Simulation summary

| formula | symmetry | functional | elastic constant (C46) [GPa] |
|---|---|---|---|
| Pt2Sc2SbAs | Pm, no. 6 | DFT-r2SCAN | 10.5 |